First-principles data

[PET-MAD-S 1.6 (machine-learned potential)] MgMoIr2 in P4/mmm: bulk modulus = 159 GPa
[HSE06] LiZrPtGa in F-43m: lattice constant a = 6.299 Å, density = 9.646 g/cm³, mean distance to the nearest neighbour = 2.728 Å
[mBEEF] Hf5Pd2 in I4/mmm: density of states within about 0.2 eV of the Fermi level = 1.131 states/eV per atom
[MS2] BaPtTeSe6 in P312 (remark: doubtful: it includes the strain energy of another functional's geometry): formation energy = -0.44 eV/atom
[SevenNet-0 (machine-learned potential)] Na2ScInCl6 in R3, R3 atomic arrangement with 50% mixed pairs: elastic constant C44 = 7.48 GPa, highest zone-centre vibration of the computed cell = 286.0 cm⁻¹, energy relative to the R3 order with 100% unlike pairs = -8.930 meV/atom, Poisson's ratio (Hill average) = 0.323, longitudinal speed of sound in a polycrystal = 3.282 km/s, transverse speed of sound in a polycrystal = 1.680 km/s
[rSCAN] LaLuAl2O6 in P4/mmm (remark: doubtful: it includes the strain energy of another functional's geometry): formation energy = -3.59 eV/atom
[r²SCAN] ordered Al0.8Ga0.2N in I-4: hole mass (harmonic mean over directions) = 0.645 m_e, shear modulus (Hill average) = 128.0 GPa, Young's modulus (Hill average) = 318.9 GPa, elastic constant C11 = 346.7 GPa, elastic constant C12 = 118.3 GPa
[PBEsol] CdIn4Sb4S in R3m: volume = 32.8 Å³/atom